{"formula": "Ti₅Ge₃", "sg": "P6₃/mcm", "case": "neutral Ge vacancy defect (v_Ge), 32-site supercell, μ_Ge at the Ge-rich limit", "xc": "PBE", "remark": "doubtful: it includes the strain energy of another functional's geometry", "defect formation energy [eV]": 3.55}